Simulation summary

CdZn2SSe2 (space group I-4m2) | PBE+D4 | computed E_g^dir: 1.049 eV
MoSi2-type PdTi₂, ε_biax = +0.75% in the (001) plane | PBEsol | density of states within about 0.2 eV of the Fermi energy: 0.614 states/eV per atom | average v_F: 4.248 10⁵ m/s | intraband plasma frequency ω_p (isotropic average): 4.519 eV | bare in-plane plasma frequency ω_p,ab: 4.780 eV | unscreened plasma frequency along c: 3.948 eV | ρ × λ (directional average): 11.21 10⁻¹⁶ Ω m²
GaBP₂ (space group P4̄m2, tetragonal) | PET-OMAD-S (machine-learned potential) | elastic Debye temperature θ_D: 570.4 K
NiAs-type SnIr (space group P6₃/mmc, hexagonal), ε_biax = -0.8% in the (0001) plane | LDA | density of states within about 0.2 eV of the Fermi energy: 0.378 states/eV per atom | average v_F: 8.189 10⁵ m/s